silanol-terminated α-quartz SiO2(0001) slab (geminal SiOH: 9.7 nm⁻²), surface Si atom (bonded to 3 O, and to N of the adsorbate; 1.0 Å below the adsorbate-free surface's top heavy atom) beside reacted NH (turned into H2NO (with OH from the slab, on Si)), coverage = 0.70/nm2 by r²SCAN+rVV10 (remark: other products may be lower) => minimum bond distance r_min(Si–O) 1.62 Å, maximum bond distance r_max(Si–O) 1.63 Å, silicon–nitrogen bond distance to the adsorbate 1.70 Å